{"formula": "Cs₂PbGeI₂Br₄", "sg": "I4/mmm, no. 139", "xc": "DFT (r2SCAN)", "remark": "doubtful: it includes the strain energy of another functional's geometry", "formation energy referenced to the Fm-3m phases of Cs₂PbGeI₆ and Cs₂PbGeBr₆ [meV per atom]": 7.134}
{"formula": "Cs2PbGeIBr5", "sg": "I4mm", "xc": "DFT (PBEsol)", "remark": "doubtful: the cell and its end members may not have kept one structure", "formation energy referenced to the Fm-3m phases of Cs₂PbGeI₆ and Cs₂PbGeBr₆ [meV per atom]": 4.255}
{"formula": "Cs₂PbGeI₄Br₂", "sg": "I4/mmm, no. 139", "xc": "DFT (PBEsol)", "remark": "doubtful: the cell and its end members may not have kept one structure", "formation energy referenced to the Fm-3m phases of Cs₂PbGeI₆ and Cs₂PbGeBr₆ [meV per atom]": 4.060}